Calculated properties

compound, case, functional, remark, ν_anh (Morse estimate) [cm^-1]
α-cristobalite SiO2(101) with 4.9 single silanols per nm², "band of the O-H stretch of weakly hydrogen-bonded OH bonded to Si (the lower in wavenumber of 2 such; 3 modes per cell) at the reacting site before the step O-H* + Hf(OMe)4 → O-Hf(OMe)3* + MeOH, 1.6 nm² cell", r2SCAN+rVV10, such values missed their lab check in r2SCAN+rVV10; rough for a hydrogen-bonded group, 3498